DFT results

We ran r²SCAN on Zn₂Ni [#164] and found that its theoretical band gap is 0.00 eV.